compound, symmetry, functional, result
Ag1 Mn1 O6 Pu1, P-31c, r2SCAN+U, magnetization 0.40 T
Co1 Ru1 Sc4, P4/mmm, r2SCAN, magnetization 0.10 T; spin polarization ratio at the Fermi level 85 %
Co1 Ir2 Te6, C2/m, r2SCAN, magnetization 0.032 T; spin polarization ratio at the Fermi level 13 %
Co2 Cu1 Pt3, P4/mmm, r2SCAN, magnetization 0.75 T; spin polarization ratio at the Fermi level -53 %
Ce2 Cl12 Rb5, C2/m, r2SCAN+U, magnetization 0.019 T; spin polarization ratio at the Fermi level 100 %
Sc3MgC, Pm-3m, r2SCAN, magnetization 0.12 T; spin polarization ratio at the Fermi level -27 %
O20 Pu1 Th9, P-1, r2SCAN+U, magnetization 0.11 T
Sr2NiRuO6, I4/m, r2SCAN+U, magnetization 0.39 T; spin polarization ratio at the Fermi level 100 %